DFT results

cobalt aluminum silicide Co₂AlSi₂ (space group P3̄m1, no. 164), Na replacing Si, 25% Na / PBEsol / density of states within about 0.4 eV of the Fermi energy: 0.662 states/eV per atom
ordered CdSnAs₁.₅P₀.₅ (space group Fmm2, no. 42) / r²SCAN / density of states within about 0.4 eV of the Fermi energy: 0.069 states/eV per atom / ΔH_mix relative to CdSnAs₂ (P4̄m2) and CdSnP₂ (P4̄m2): 2.102 meV atom⁻¹
Y-Pt-Pd-In compound Y₃PtPd₂In₃ (space group P31m, no. 157) / HSE12 / density of states within about 0.4 eV of the Fermi energy: 0.509 states/eV per atom
δ-Al₃FeSi₂ (space group Pbcn, no. 60), Ga replacing Al (10-fold site), 1 in 12 / vdW-DF-C09 / density of states within about 0.4 eV of the Fermi energy: 0.260 states/eV per atom
Mo-Al compound Mo₅Al₃ (space group C2/c, no. 15), Cr replacing Mo (14-fold site), 1 in 20 / r²SCAN / density of states within about 0.4 eV of the Fermi energy: 0.596 states/eV per atom
niobium boride NbB₂ (space group P3̄m1, no. 164), Se replacing B, 1 in 36 / AM05 / density of states within about 0.4 eV of the Fermi energy: 0.394 states/eV per atom
La-Co-Ga compound LaCo₂Ga₅ (space group Immm, no. 71) / r2SCAN+rVV10 / density of states within about 0.4 eV of the Fermi energy: 0.525 states/eV per atom
Ti-Ir-Ni-Al compound Ti₃Ir₂NiAl₃ (space group P6̄2m, no. 189) / r²SCAN / density of states within about 0.4 eV of the Fermi energy: 0.377 states/eV per atom
Ta-Pt-Ni compound TaPt₂Ni (space group Pmmn, no. 59), Ti replacing Ta, 1 in 8 / HSE06 / density of states within about 0.4 eV of the Fermi energy: 0.372 states/eV per atom
Mg4Sc5Au (space group P4/mmm), neutral Sc vacancy (site 1 of 3), 40-atom cell / HSE03 / density of states within about 0.4 eV of the Fermi energy: 0.776 states/eV per atom
tin antimonide SnSb₃ (space group Pmm2, no. 25) / r²SCAN (remark: doubtful: the cell may not be fully relaxed) / density of states within about 0.4 eV of the Fermi energy: 0.453 states/eV per atom
Mg4Ag3 (space group R-3), neutral Ag vacancy, 28-atom cell / PBEsol (remark: doubtful) / density of states within about 0.4 eV of the Fermi energy: 0.331 states/eV per atom
Ti-Ru-Al compound TiRu₅Al₄ (space group P4/mmm, no. 123), neutral Ru-site vacancy (site 1 of 3), 40-atom cell / SOGGA (remark: doubtful) / density of states within about 0.4 eV of the Fermi energy: 0.643 states/eV per atom
TaTi2SnS8 (space group C2/m) / HISS / density of states within about 0.4 eV of the Fermi energy: 0.245 states/eV per atom
AlGe13C2 (space group Cm), close pair / GFN1-xTB (tight binding) / density of states within about 0.4 eV of the Fermi energy: 0.126 states/eV per atom
calcium carbide CaC₆ (space group P6₃/mmc, no. 194), neutral Ca self-interstitial, 42-atom cell / HSE06 (remark: doubtful: the cell, or its vacuum, may be too small for this result) / density of states within about 0.4 eV of the Fermi energy: 0.147 states/eV per atom
Rh-Pd-Cu-Al compound RhPdCuAl (space group F4̄3m, no. 216), neutral Pd-on-Cu antisite, 32-atom cell / HSE06 / density of states within about 0.4 eV of the Fermi energy: 0.254 states/eV per atom
Y-Pt-In compound Y₂Pt₂In₃ (space group C2/m, no. 12), neutral Y-site vacancy, 28-atom cell / r²SCAN / density of states within about 0.4 eV of the Fermi energy: 0.546 states/eV per atom
Co-Au-In compound CoAuIn₃ (space group P3m1, no. 156) / r²SCAN (remark: doubtful: the average over energy may be far from the value at the Fermi level itself, and can even change the other way) / density of states within about 0.4 eV of the Fermi energy: 0.378 states/eV per atom
nickel indium tin sulfide Ni₃InSnS₂ (space group R3̄m, no. 166), Ge replacing In, 1 in 4 / PBEsol / density of states within about 0.4 eV of the Fermi energy: 0.515 states/eV per atom
magnesium gallium oxide MgGa₅O₈ (space group F4̄3m, no. 216) / PBEsol+D3(BJ) / density of states within about 0.4 eV of the Fermi energy: 0.084 states/eV per atom
Sc-Cu-Al compound ScCu₄Al (space group F4̄3m, no. 216) / r²SCAN / density of states within about 0.4 eV of the Fermi energy: 0.249 states/eV per atom
Hf4CN (space group I41md), P substituting for N, 1 in 6 / PBEsol / density of states within about 0.4 eV of the Fermi energy: 0.485 states/eV per atom
Ta-W-Ru compound Ta₆W₅Ru (space group Immm, no. 71), neutral interstitial H, 24-atom cell / HSE06 / density of states within about 0.4 eV of the Fermi energy: 0.426 states/eV per atom